Calculated properties

monoclinic Mg2Ta2IBr7 [Cm] / r2SCAN+D3(BJ) / mean Ta-site bond distance (CN = 6): 2.692 Å
monoclinic Ta3RuCN3 [Pm] / DFT-r2SCAN / mean Ta-site bond distance (CN = 6): 2.212 Å